First-principles data

- tetragonal Hf₀.₅Zr₀.₅O₂:Ga,V (P42/nmc, 9.38% Ga and 9.38% V relative to all cations), stress-free, one quasi-random Hf13Zr13Ga3V3O64 cell: DFT (LDA) (remark: not checked against measurements; the tetragonal cell is distorted, and is tetragonal only on average) mean optical permittivity 5.53
- Pca2_1 ZrO₂:(Al,Gd) with 3.12% Al and 3.12% Gd on the cation sublattice and 1.56% charge-compensating V_O on the O sublattice, stress-free, one quasi-random Zr30AlGdO63 cell: DFT-HSE06 (remark: not checked against measurements) mean optical permittivity 4.58
- P42/nmc HfO₂ containing 1.56% uncompensated V_O per O site, clamped to the polar phase's (001) plane at -2% biaxial strain, in its own lowest orientation, Hf32O63 cell: r²SCAN+rVV10 (remark: not checked against measurements) mean optical permittivity 4.92
- erbium-doped HfO₂, monoclinic P21/c polymorph, 12.5% cation-site substitution, 3.12% of O sites vacant as compensation, stress-free, one quasi-random Hf28Er4O62 cell: DFT (LDA) (remark: not checked against measurements) mean optical permittivity 4.85